DFT results

[r²SCAN+D3(BJ)] Hf4ZrS5Se5 [P3m1]: volume = 23.8 Å³ per atom
[GGA-PBEsol] CaRuCoO6 [P-31m]: volume = 11.8 Å³ per atom